Relaxed structures from a DFT study of the Zn vacancy at the perfect basal screw dislocation in ZnO (P63mc)

They can include metastable forms and reference structures, such as a clean host or a free molecule. Learned potentials proposed many of the starting structures, and made any amorphous part.

The defect in the dipole's cell (O288Zn287, charge -2), relaxed in r2SCAN:
575
Lattice="16.8602 -15.5683 1.6174 16.7856 15.5684 -1.618 0 0 12.941" pbc="T T T"
O 23.571 7.44 -0.691
Zn 10.473 8.081 -0.642
O 12.341 7.464 -0.463
Zn 21.72 8.076 -0.495
O 21.716 10.065 -0.474
Zn 12.338 10.697 -0.467
O 21.707 4.896 -0.395
Zn 12.348 5.493 -0.399
O 17.945 7.492 -0.391
Zn 16.078 8.107 -0.383
O 16.08 10.083 -0.38
Zn 17.951 10.697 -0.381
O 16.081 4.891 -0.307
Zn 17.953 5.513 -0.309
O 17.951 12.674 -0.299
Zn 16.078 13.298 -0.284
O 12.33 2.267 -0.19
Zn 21.713 2.91 -0.249
O 17.947 2.31 -0.148
Zn 16.086 2.917 -0.137
O 16.138 -0.294 0.124
Zn 18.014 0.34 0.109
O 21.76 -0.288 0.164
Zn 12.386 0.306 0.187
Zn 23.617 0.334 0.236
O 3.938 2.27 0.212
Zn 30.112 2.918 0.188
Zn 16.156 -2.266 0.284
O 12.396 -2.916 0.372
Zn 21.776 -2.257 0.38
O 10.541 -0.321 0.407
O 26.354 2.254 0.407
Zn 7.709 2.849 0.464
O 23.619 -2.898 0.647
Zn 10.537 -2.289 0.571
O 7.709 4.824 0.595
Zn 26.373 5.457 0.597
O 10.539 -5.514 0.667
Zn 23.626 -4.857 0.668
Zn 6.797 -4.891 0.949
Zn 24.517 8.068 0.916
O 27.345 -5.52 0.97
O 6.788 -2.904 1.002
O 24.541 4.84 1.007
Zn 9.542 5.466 1.009
O 9.538 7.439 0.979
Zn 27.349 -2.266 1.077
Zn 24.552 2.845 1.105
O 20.757 7.492 1.124
Zn 20.769 10.682 1.14
Zn 4.925 -2.298 1.219
O 13.283 4.872 1.221
Zn 20.766 5.51 1.211
O 15.14 7.485 1.236
Zn 13.27 8.102 1.156
Zn 18.893 8.103 1.225
O 13.277 10.072 1.154
O 18.894 10.083 1.236
Zn 15.139 10.704 1.24
O 29.22 -2.907 1.262
O 27.419 -0.314 1.333
Zn 6.783 0.33 1.286
O 9.483 2.226 1.252
O 18.891 4.905 1.31
Zn 15.147 5.51 1.309
O 15.147 12.676 1.334
Zn 18.895 13.287 1.319
O 4.941 -0.32 1.433
O 20.748 2.308 1.379
Zn 13.276 2.904 1.429
O 32.961 -0.298 1.509
Zn 1.181 0.317 1.501
Zn 29.239 0.332 1.475
O 15.139 2.291 1.479
Zn 18.896 2.927 1.465
O 18.947 -0.282 1.732
Zn 15.194 0.321 1.733
O 15.202 -13.272 1.753
Zn 18.942 -12.656 1.758
O 13.332 -0.313 1.809
Zn 20.823 0.354 1.759
O 29.197 2.296 1.821
Zn 4.88 2.905 1.831
O 18.959 -10.684 1.921
Zn 15.217 -10.058 1.922
O 15.208 -2.894 1.903
Zn 18.961 -2.253 1.907
O 13.357 -10.678 2.013
Zn 20.823 -10.057 2.007
O 15.218 -8.082 1.998
Zn 18.96 -7.451 2.008
O 18.961 -5.48 1.999
Zn 15.218 -4.868 1.997
O 20.82 -2.88 2.011
Zn 13.338 -2.286 1.986
O 24.63 -0.266 2.048
Zn 9.551 0.312 2.014
Zn 27.329 2.899 2
O 20.822 -8.089 2.111
Zn 13.344 -7.476 2.078
O 13.352 -5.497 2.091
Zn 20.833 -4.849 2.088
O 6.708 2.229 2.054
O 9.578 -2.907 2.193
Zn 24.566 -2.217 2.249
O 27.346 4.873 2.221
Zn 6.763 5.473 2.217
O 9.59 -8.118 2.262
Zn 24.548 -7.478 2.311
O 24.553 -5.509 2.294
Zn 9.592 -4.889 2.28
O 23.572 7.463 2.537
O 7.738 -5.51 2.571
Zn 26.401 -4.858 2.582
Zn 7.744 -2.275 2.625
O 10.493 4.842 2.628
Zn 23.581 5.471 2.602
Zn 10.467 8.096 2.596
O 26.398 -2.895 2.692
Zn 21.715 8.09 2.74
O 3.977 -2.904 2.834
O 23.529 2.275 2.753
O 21.705 4.907 2.832
Zn 12.343 5.498 2.837
O 12.334 7.469 2.773
O 17.944 7.496 2.842
O 21.715 10.076 2.759
Zn 12.329 10.705 2.771
Zn 30.13 -2.263 2.887
O 7.794 -0.299 2.86
Zn 26.351 0.325 2.93
Zn 10.473 2.882 2.872
O 16.082 4.892 2.926
Zn 17.951 5.519 2.922
Zn 16.076 8.11 2.853
O 16.081 10.085 2.857
Zn 17.952 10.699 2.854
O 17.953 12.675 2.936
O 12.327 2.268 3.044
Zn 21.706 2.925 2.994
Zn 16.079 13.297 2.955
O 2.13 -0.307 3.115
O 30.166 -0.298 3.1
Zn 3.993 0.32 3.057
Zn 32.02 0.323 3.136
O 17.943 2.307 3.08
Zn 16.081 2.918 3.096
Zn 18.003 0.339 3.337
O 18.006 -13.284 3.373
Zn 16.139 -12.653 3.37
O 16.132 -0.295 3.353
O 21.742 -0.277 3.396
Zn 12.382 0.307 3.421
O 3.936 2.271 3.445
Zn 30.129 2.914 3.439
O 16.159 -10.68 3.539
Zn 18.023 -10.053 3.537
O 18.012 -2.881 3.527
Zn 16.146 -2.267 3.521
O 21.757 -10.694 3.624
Zn 12.41 -10.069 3.631
O 18.023 -8.081 3.625
Zn 16.154 -7.458 3.615
O 16.157 -5.484 3.617
Zn 18.028 -4.853 3.617
O 12.397 -2.913 3.607
Zn 21.762 -2.245 3.63
O 10.539 -0.319 3.642
Zn 23.59 0.376 3.577
O 26.329 2.27 3.604
O 12.406 -8.088 3.699
Zn 21.763 -7.458 3.728
O 21.761 -5.488 3.71
Zn 12.405 -4.889 3.707
Zn 7.71 2.848 3.698
Zn 10.538 -2.286 3.806
O 7.71 4.822 3.828
Zn 26.381 5.475 3.836
O 23.614 -8.122 3.93
Zn 10.533 -7.49 3.874
O 10.541 -5.505 3.901
Zn 23.623 -4.835 3.908
O 23.612 -2.871 3.875
O 27.334 -5.503 4.204
Zn 6.795 -4.877 4.187
O 6.788 -2.892 4.237
O 24.54 4.871 4.222
Zn 9.541 5.472 4.245
O 9.535 7.446 4.213
Zn 24.522 8.086 4.152
Zn 27.325 -2.239 4.323
Zn 24.544 2.884 4.332
Zn 20.758 5.516 4.444
O 20.755 7.497 4.353
Zn 13.267 8.105 4.391
O 13.274 10.075 4.387
Zn 20.769 10.688 4.377
O 29.194 -2.897 4.499
Zn 4.924 -2.291 4.454
O 27.337 -0.287 4.55
Zn 6.786 0.329 4.521
O 9.483 2.224 4.489
O 13.281 4.874 4.454
O 18.885 4.908 4.539
Zn 15.144 5.512 4.542
O 15.137 7.486 4.469
Zn 18.89 8.106 4.461
O 18.895 10.086 4.471
Zn 15.136 10.705 4.476
O 20.737 2.316 4.607
O 15.139 12.677 4.568
Zn 18.896 13.288 4.555
O 4.941 -0.315 4.667
O 32.972 -0.3 4.746
Zn 1.188 0.319 4.737
Zn 29.175 0.319 4.719
O 15.133 2.291 4.71
Zn 13.271 2.906 4.664
Zn 18.885 2.931 4.7
O 15.214 -13.275 4.992
Zn 18.939 -12.656 4.991
O 13.326 -0.313 5.042
O 18.932 -0.283 4.955
Zn 15.187 0.322 4.965
Zn 20.801 0.366 5.002
O 29.185 2.291 5.05
O 15.205 -2.895 5.141
Zn 18.951 -2.252 5.149
Zn 4.879 2.902 5.065
O 13.363 -10.68 5.248
O 18.956 -10.685 5.155
Zn 15.223 -10.058 5.158
Zn 20.821 -10.059 5.241
O 15.219 -8.082 5.234
Zn 18.959 -7.453 5.244
O 18.959 -5.482 5.235
Zn 15.218 -4.869 5.235
O 20.809 -2.879 5.245
Zn 13.336 -2.284 5.223
O 24.574 -0.249 5.226
Zn 27.316 2.88 5.224
O 20.82 -8.091 5.343
Zn 13.347 -7.473 5.316
O 13.351 -5.496 5.328
Zn 20.831 -4.847 5.332
Zn 9.553 0.309 5.253
O 6.708 2.229 5.288
O 9.579 -2.9 5.429
O 27.351 4.864 5.444
Zn 6.763 5.467 5.45
O 9.593 -8.103 5.494
Zn 24.544 -7.466 5.548
O 24.546 -5.497 5.529
Zn 9.596 -4.881 5.515
Zn 24.537 -2.196 5.511
O 7.74 -5.495 5.804
Zn 26.392 -4.84 5.822
Zn 23.569 5.502 5.824
O 23.565 7.49 5.762
Zn 10.465 8.102 5.83
O 26.377 -2.879 5.931
Zn 7.744 -2.277 5.865
O 23.519 2.291 5.939
O 10.494 4.84 5.86
O 12.332 7.471 6.008
Zn 21.707 8.097 5.975
O 21.712 10.082 5.995
Zn 12.325 10.704 6.007
O 3.979 -2.899 6.07
Zn 30.12 -2.26 6.124
O 7.794 -0.3 6.098
Zn 10.475 2.88 6.106
O 21.7 4.916 6.059
Zn 12.344 5.499 6.073
O 17.943 7.496 6.076
Zn 16.075 8.109 6.088
O 16.082 10.084 6.09
Zn 17.953 10.699 6.09
Zn 26.279 0.287 6.244
Zn 21.701 2.933 6.232
O 16.076 4.893 6.158
Zn 17.946 5.518 6.156
O 17.954 12.676 6.17
Zn 16.08 13.299 6.185
O 30.168 -0.296 6.313
Zn 3.998 0.318 6.295
O 12.33 2.266 6.282
O 17.928 2.308 6.307
Zn 16.071 2.92 6.33
O 2.134 -0.306 6.351
Zn 32.017 0.325 6.362
O 18.009 -13.282 6.611
Zn 16.142 -12.653 6.612
O 16.116 -0.297 6.582
O 21.733 -0.271 6.608
Zn 17.987 0.341 6.566
Zn 12.386 0.305 6.661
O 3.939 2.27 6.682
Zn 30.113 2.912 6.673
O 16.157 -10.68 6.778
Zn 18.022 -10.057 6.774
O 12.398 -2.911 6.846
O 18.008 -2.887 6.765
Zn 16.147 -2.267 6.759
Zn 23.56 0.422 6.846
O 26.334 2.272 6.826
O 21.756 -10.697 6.857
Zn 12.412 -10.072 6.864
O 12.407 -8.09 6.933
O 18.021 -8.085 6.86
Zn 16.154 -7.46 6.853
O 16.155 -5.487 6.854
O 21.764 -5.502 6.941
Zn 12.407 -4.887 6.946
Zn 18.028 -4.855 6.856
Zn 21.745 -2.233 6.875
O 10.542 -0.322 6.881
Zn 7.71 2.843 6.933
Zn 21.765 -7.467 6.961
Zn 10.537 -2.29 7.048
Zn 10.537 -7.481 7.111
O 10.542 -5.497 7.136
Zn 23.618 -4.82 7.15
O 23.591 -2.864 7.12
O 7.709 4.817 7.063
Zn 26.408 5.486 7.065
O 23.614 -8.13 7.162
O 27.329 -5.498 7.436
Zn 6.799 -4.89 7.433
O 24.562 4.946 7.412
O 9.536 7.436 7.443
Zn 24.512 8.034 7.411
O 6.789 -2.901 7.476
Zn 24.571 2.945 7.491
Zn 9.541 5.465 7.477
Zn 27.313 -2.223 7.57
O 20.752 7.499 7.585
Zn 13.271 8.102 7.625
O 13.279 10.072 7.618
Zn 20.77 10.675 7.622
O 29.19 -2.901 7.734
Zn 4.926 -2.299 7.694
O 9.484 2.222 7.723
O 13.284 4.871 7.688
Zn 20.755 5.514 7.681
O 15.14 7.483 7.706
Zn 18.889 8.103 7.698
O 18.892 10.084 7.707
Zn 15.139 10.704 7.709
O 27.404 -0.286 7.772
Zn 6.786 0.326 7.759
O 20.712 2.303 7.815
O 18.876 4.905 7.77
Zn 15.149 5.508 7.782
O 15.148 12.675 7.8
Zn 18.897 13.284 7.79
O 4.942 -0.32 7.905
Zn 29.206 0.331 7.949
Zn 13.276 2.903 7.901
Zn 18.874 2.925 7.931
O 32.975 -0.298 7.973
Zn 1.191 0.318 7.971
O 15.139 2.289 7.952
O 15.203 -13.272 8.227
Zn 18.942 -12.657 8.229
O 18.897 -0.288 8.171
O 24.742 -0.246 8.237
Zn 15.202 0.319 8.211
Zn 20.802 0.352 8.243
O 13.336 -0.312 8.282
O 29.176 2.302 8.292
Zn 4.881 2.9 8.303
O 18.957 -10.686 8.392
Zn 15.215 -10.06 8.396
O 15.207 -2.896 8.381
Zn 18.969 -2.246 8.382
O 13.355 -10.681 8.486
Zn 20.823 -10.063 8.477
O 15.217 -8.084 8.471
Zn 18.958 -7.462 8.48
O 18.954 -5.495 8.472
Zn 15.218 -4.87 8.472
O 20.805 -2.918 8.469
Zn 13.34 -2.284 8.461
Zn 9.553 0.309 8.489
O 6.709 2.226 8.526
Zn 27.287 2.854 8.479
O 20.821 -8.095 8.579
Zn 13.342 -7.48 8.556
O 13.351 -5.5 8.566
Zn 20.83 -4.866 8.562
O 9.604 -8.093 8.728
O 9.577 -2.914 8.668
O 27.335 4.844 8.693
Zn 6.764 5.463 8.684
Zn 24.546 -7.475 8.778
O 24.548 -5.511 8.755
Zn 9.587 -4.9 8.757
Zn 24.498 -2.082 8.757
O 7.736 -5.529 9.047
O 23.568 7.397 9.012
Zn 26.381 -4.822 9.051
Zn 7.745 -2.281 9.102
O 23.535 2.605 9.053
O 10.495 4.839 9.095
Zn 23.575 5.336 9.087
Zn 10.471 8.09 9.054
O 26.357 -2.868 9.17
O 12.337 7.464 9.242
Zn 21.727 8.049 9.213
O 21.716 10.049 9.231
Zn 12.33 10.705 9.235
O 3.978 -2.909 9.308
Zn 30.129 -2.26 9.345
O 7.795 -0.304 9.335
Zn 10.477 2.879 9.341
O 21.657 4.917 9.3
Zn 12.347 5.494 9.307
O 17.946 7.49 9.314
Zn 16.079 8.106 9.324
O 16.082 10.082 9.326
Zn 17.952 10.697 9.327
Zn 26.186 0.317 9.429
Zn 21.7 2.886 9.436
O 16.084 4.887 9.397
Zn 17.958 5.51 9.397
O 17.954 12.674 9.406
Zn 16.081 13.298 9.419
O 30.193 -0.297 9.543
Zn 3.996 0.317 9.531
O 12.33 2.265 9.517
O 2.133 -0.309 9.587
Zn 32.037 0.329 9.595
O 17.946 2.3 9.556
Zn 16.088 2.912 9.57
O 18.007 -13.282 9.846
Zn 16.139 -12.653 9.844
O 16.141 -0.294 9.828
O 21.594 -0.339 9.809
Zn 18.031 0.325 9.819
Zn 12.387 0.304 9.896
O 3.939 2.269 9.918
Zn 30.113 2.917 9.907
O 16.157 -10.68 10.013
Zn 18.022 -10.059 10.01
O 18.019 -2.881 10.005
Zn 16.156 -2.265 9.994
O 21.757 -10.699 10.094
Zn 12.394 -10.085 10.106
O 18.021 -8.088 10.099
Zn 16.155 -7.459 10.088
O 16.159 -5.485 10.09
Zn 18.031 -4.849 10.088
O 12.397 -2.915 10.08
Zn 21.778 -2.204 10.084
O 10.543 -0.324 10.115
O 26.302 2.242 10.091
O 12.403 -8.101 10.171
Zn 21.766 -7.471 10.196
O 21.767 -5.506 10.179
Zn 12.403 -4.891 10.181
Zn 7.711 2.846 10.169
O 23.618 -2.877 10.345
Zn 10.536 -2.293 10.28
O 7.71 4.82 10.3
Zn 26.346 5.43 10.307
O 23.616 -8.133 10.396
Zn 10.531 -7.497 10.36
O 10.541 -5.51 10.378
Zn 23.623 -4.832 10.366
O 27.34 -5.512 10.649
Zn 24.507 8.033 10.618
Zn 6.794 -4.898 10.662
O 6.787 -2.909 10.711
Zn 24.436 2.695 10.735
O 24.54 4.806 10.727
Zn 9.543 5.467 10.712
O 9.541 7.441 10.678
Zn 27.333 -2.233 10.776
O 20.754 7.489 10.835
Zn 20.772 10.67 10.846
Zn 4.926 -2.299 10.928
O 27.397 -0.286 10.938
O 13.286 4.869 10.924
Zn 20.762 5.5 10.925
O 15.141 7.482 10.941
Zn 13.272 8.1 10.858
Zn 18.893 8.099 10.933
O 13.277 10.07 10.851
O 18.893 10.081 10.943
Zn 15.138 10.705 10.943
O 29.208 -2.9 10.96
Zn 6.784 0.328 10.993
O 9.484 2.223 10.958
O 18.882 4.899 11.019
Zn 15.151 5.507 11.014
O 15.147 12.677 11.036
Zn 18.898 13.283 11.026
O 4.942 -0.321 11.141
Zn 29.21 0.338 11.146
O 20.754 2.318 11.077
Zn 13.279 2.902 11.135
O 32.974 -0.299 11.215
Zn 1.191 0.317 11.209
O 15.141 2.289 11.188
Zn 18.902 2.916 11.17
Zn 15.203 0.319 11.442
Zn 20.882 0.343 11.421
O 15.204 -13.27 11.463
Zn 18.942 -12.658 11.464
O 13.337 -0.313 11.516
O 18.946 -0.271 11.452
O 29.165 2.301 11.522
Zn 4.88 2.903 11.538
O 18.957 -10.687 11.628
Zn 15.217 -10.059 11.63
O 15.209 -2.895 11.613
Zn 18.984 -2.235 11.61
O 13.357 -10.679 11.723
Zn 20.823 -10.063 11.712
O 15.218 -8.083 11.706
Zn 18.96 -7.457 11.713
O 18.962 -5.488 11.704
Zn 15.217 -4.869 11.705
O 20.827 -2.898 11.719
Zn 13.34 -2.285 11.694
Zn 9.552 0.309 11.721
Zn 27.27 2.877 11.693
O 20.821 -8.095 11.815
Zn 13.343 -7.481 11.787
O 13.352 -5.502 11.799
Zn 20.836 -4.855 11.791
O 6.709 2.228 11.761
O 9.576 -2.913 11.902
O 24.828 -0.358 11.904
O 27.339 4.855 11.928
Zn 6.764 5.469 11.92
O 9.59 -8.134 11.966
Zn 24.548 -7.479 12.01
O 24.554 -5.511 11.988
Zn 9.585 -4.897 11.99
Zn 24.595 -2.247 11.958
O 7.736 -5.534 12.277
Zn 26.413 -4.882 12.282
Zn 7.743 -2.279 12.333
O 10.495 4.841 12.331
Zn 23.592 5.434 12.306
O 26.443 -2.936 12.399
O 3.978 -2.913 12.541
O 23.536 2.254 12.467
Zn 30.129 -2.26 12.579
O 7.794 -0.302 12.568
Zn 10.476 2.881 12.575
Zn 26.45 0.296 12.663
O 2.131 -0.311 12.825
O 30.164 -0.292 12.773
Zn 3.994 0.318 12.766
Zn 32.02 0.326 12.829
O 18.008 -13.284 13.081
Zn 16.141 -12.651 13.079
O 16.159 -10.679 13.247
Zn 18.023 -10.054 13.245
O 18.021 -2.88 13.23
O 21.757 -10.695 13.331
Zn 12.394 -10.078 13.336
O 18.024 -8.083 13.333
Zn 16.156 -7.458 13.322
O 16.16 -5.484 13.323
Zn 18.032 -4.849 13.317
O 12.401 -8.095 13.405
Zn 21.763 -7.467 13.431
O 21.762 -5.5 13.416
Zn 12.4 -4.894 13.412
O 23.617 -8.126 13.632
Zn 10.525 -7.502 13.58
